{"compound": "film of CdS(0001)A [P63mc] on Ge2Sb2Te5(0001) [P-3m1]", "method": "r²SCAN+rVV10", "work of interfacial separation [J/m2]": 0.37, "minimum atom–atom distance between film and substrate [Å]": 3.15, "interface dipole barrier [eV]": 0.67}